Simulation summary

Within DFT-PBEsol, LaY₆SbO₁₂ (space group R3̄) (remark: doubtful: the cell and its end members may not have kept one structure) is found to have an energy of mixing from Y3SbO6 and Y3LaO6 in the R-3 structure of 7.929 meV/atom.